formula; system; method; remark; energy of the substitutional Co above the most stable state of Co there [eV]; energy of the pair of substitutional Co and a vacancy on Cu sites above the most stable state of Co there [eV]; energy of the Co interstitial or interstitialcy above the most stable state of Co there [eV]
Co diffusion along the coherent interface of Cu(111) with two sheets of h-BN; lattices matched 1:1 by surface cells, in-plane rotation 0°, BN lattice strained to fit by 0.7% and 0.7%; r2SCAN+rVV10; "the same calculation in r2SCAN missed its lab check; an idealized interface"; 0.00; 0.97; 1.00